Simulation summary

With DFT-HSE06, we obtain for the (001) barium orthogermanate surface in I4/mmm (19.4 Å slab) a calculated minimum direct band gap of 3.405 eV.
Calculations on Ag2TcBr6 in R-3 with DFT-HSE06 (remark: doubtful: it includes the strain energy of another functional's geometry) yield an enthalpy of formation of -0.39 eV atom⁻¹.
Calculations on As substituting for Al (site 2 of 2) in D022 TaAl3 in I4/mmm (1 in 27) with vdW-DF2 (remark: doubtful: it includes the strain energy of another functional's geometry) yield a ΔE_sub of 1.94 eV.
Calculations on TaMoN2 in P2 with DFT-HSE06 yield a DOS near E_F (about ±0.4 eV) of 0.308 states/eV per atom.